[r2SCAN+rVV10] Zr(NEtMe)4 adsorbed on Si(110), with one H on each top Si atom, associative (non-dissociative) adsorption at 0.60 nm⁻²: shortest nonbonded distance from adsorbate H to surface H = 2.17 Å, largest change in Zr-N bond length on adsorption = -0.017 Å